DFT results

orthorhombic ordered Sc0.5In0.5N (Cmmm), 1 + 1 superlattice by PBEsol => maximum zone-centre vibrational frequency of the computational cell 636.2 cm-1, median of the optical transition energies 5.486 eV
tetragonal FeCo2Ir2ZnGa2 (P4mm), 1 + 1 superlattice by SevenNet-l3i5 (machine-learned potential) => maximum zone-centre vibrational frequency of the computational cell 267.0 cm-1
tetragonal Zr8NiPtAlGa (P422), 1 + 1 superlattice by SevenNet-l3i5 (machine-learned potential) => maximum zone-centre vibrational frequency of the computational cell 272.9 cm-1
tetragonal YPdAsP (P4/nmm) by MACE-MPA-0 (machine-learned potential) => maximum zone-centre vibrational frequency of the computational cell 237.2 cm-1